First-principles data

| formula | case | method | remark | band composition (share of the assigned motion) [%] |
|---|---|---|---|---|
| α-cristobalite SiO2(101) surface with 4.9 single silanol groups per nm² | band of the rock of CH3 bonded to Si (mixed with the motion of the slab's own bonds; the 3rd highest in wavenumber of 3 such; one mode per cell) at the reacting site before the step O-SiMe3* + AlCl3 → O-AlCl2* + SiMe3Cl (earlier: SiMe3(NMe2) binds at O-H and loses NMe2 as HNMe2), supercell cross-section 1.6 nm² | r2SCAN+rVV10 | less sure, as it couples to atoms that were held | 77 |